Calculated properties

amorphous SiO2 with 4.1 OH per nm², reacted Hf(OiPr)4 (split into C9H21HfO3 (on O) and C3H7O (on Si)), coverage 0.34 per nm² / r2SCAN on r2SCAN+rVV10 geometries (remark: one small patch, and a learned potential made the glass; the surface is metastable, as it has a lower form; other products may be lower) / adsorbate-induced VL shift vs. the surface before adsorption -0.34 eV
bare m-HfO2(-111) surface, adsorbed product of the step WF5* → WF4* + F* (earlier: WF6 dissociates at its bond to F), areal coverage of 0.76 per square nanometer / r2SCAN on r2SCAN+rVV10 geometries (remark: the product may have lower forms) / adsorbate-induced VL shift vs. the surface before adsorption 0.69 eV